Calculated properties

Crystal & System & Theory & Remark & Electron binding energy of occupied level 22, numbered downward from the highest with degenerate levels taken together [eV] & Electron binding energy of occupied level 23, numbered downward from the highest with degenerate levels taken together [eV] & Electron binding energy of occupied level 24, numbered downward from the highest with degenerate levels taken together [eV] & Electron binding energy of occupied level 25, numbered downward from the highest with degenerate levels taken together [eV] & Electron binding energy of occupied level 26, numbered downward from the highest with degenerate levels taken together [eV] & Electron binding energy of occupied level 27, numbered downward from the highest with degenerate levels taken together [eV] \\
\hline
gaseous Si(OMe)3(acac) & name: (acetylacetonato)trimethoxysilane & G0W0@ωB97X-D3(BJ)//ωB97X-D3(BJ) & not checked against measurements & 21.6 & 22.3 & 23.2 & 24.5 & 25.4 & 29.7 \\